PBE run on (100)-oriented monoclinic W3Ge2Si4 surface (C2/m), 4.0 Å thick film finished: mean distance to the nearest neighbour = 2.557 Å, distance between the film's outermost nuclei = 2.810 Å, shortest distance between two atoms = 2.440 Å
PBE run on SiO2, (010) film, about 9 Å thick, with Se for the outermost O finished: mean distance to the nearest neighbour = 1.643 Å, height between the outermost atoms = 9.014 Å, distance from a replaced site to the nearest atom of the rest of the film = 2.127 Å
PBEsol run on (010)-oriented monoclinic AlBN2 surface (Cm), 6.8 Å thick film finished: mean distance to the nearest neighbour = 1.564 Å, distance between the film's outermost nuclei = 5.651 Å, shortest distance between two atoms = 1.440 Å
PBEsol run on indium(III) arsenide (InAs), (110)-oriented film, approx. thickness 9 Å, N instead of the outermost As finished: mean distance to the nearest neighbour = 2.289 Å, height between the outermost atoms = 5.248 Å, distance from a replaced site to the nearest atom of the rest of the film = 2.115 Å
PBE+D3(BJ) run on trigonal vanadium(IV) selenide (VSe2) (P-3m1), ultrathin sheet, N = 2 layers (remark: not the ground state) finished: mean distance to the nearest neighbour = 2.470 Å, height between the outermost atoms = 9.176 Å, mean spacing of the layers = 6.002 Å
PBE run on (11-20)-oriented rhombohedral CaGeSi surface (R3m), 9.8 Å thick film finished: mean distance to the nearest neighbour = 2.619 Å, distance between the film's outermost nuclei = 8.258 Å, shortest distance between two atoms = 2.397 Å
PBEsol run on NiCu (Pm-3m), (110) surface, 11.8 Å film finished: mean distance to the nearest neighbour = 2.413 Å, distance between the film's outermost nuclei = 10.28 Å, shortest distance between two atoms = 2.405 Å
PBE run on rhombohedral cesium sodium chloride (CsNaCl2) (R-3m), (11-20) slab, 11.1 Å thick film finished: mean distance to the nearest neighbour = 2.934 Å, distance between the film's outermost nuclei = 9.748 Å, shortest distance between two atoms = 2.705 Å
PBEsol run on orthorhombic manganese cobalt phosphide (MnCoP) (Pnma), (010) slab, 5.1 Å thick film finished: mean distance to the nearest neighbour = 2.211 Å, distance between the film's outermost nuclei = 3.523 Å, shortest distance between two atoms = 2.122 Å
PBEsol run on (100)-oriented monoclinic Nb-Mo compound NbMo surface (P2/m), 3.7 Å thick film finished: mean distance to the nearest neighbour = 2.442 Å, distance between the film's outermost nuclei = 2.334 Å, shortest distance between two atoms = 2.291 Å
PBEsol run on (10-10)-oriented 6H-zinc(II) sulfide surface, 10.9 Å thick film finished: mean distance to the nearest neighbour = 2.240 Å, distance between the film's outermost nuclei = 10.36 Å, shortest distance between two atoms = 2.086 Å
PBE run on (0001)-oriented epsilon-indium sulphide surface, 8.9 Å thick film finished: mean distance to the nearest neighbour = 2.601 Å, distance between the film's outermost nuclei = 6.083 Å, shortest distance between two atoms = 2.536 Å